Simulation summary

formula	symmetry	case	method	remark	result
orthorhombic Ba2 O1 Sn1 Sr1	Imma	p-type transport	HSE06 + SOC	-	Seebeck coefficient at 600 K (doping 1e+18 per cm³) 15 μV/K; Seebeck coefficient at 600 K (doping 1e+19 per cm³) 59 μV/K; Seebeck coefficient at 600 K (doping 1e+20 per cm³) 83 μV/K
trigonal N3 Sc1 Y2	P-3m1	calculated at 600 K	DFT (r2SCAN)	-	cubic forces at classical thermal displacements percent of harmonic 15; four phonon percent of heat carrying phonons scattering 16; tunnelling percent of conductivity 11
orthorhombic Cd1 Se2 Zn1	Pnma	-	r²SCAN+rVV10	has imaginary modes	most imaginary phonon frequency -32 cm-1; highest phonon frequency 246 cm-1
monoclinic Ba1 Ni1 O6 Ru1	C2	-	r²SCAN+U	has imaginary modes	most imaginary phonon frequency -81 cm-1; highest phonon frequency 732 cm-1; highest longitudinal phonon frequency at gamma 732 cm-1